DFT results

formula; space group; case; functional; computed VBM–CBM gap [eV]
MgCdSi2As4; I-4; -1.2% uniaxial strain along [110]; r²SCAN; 1.63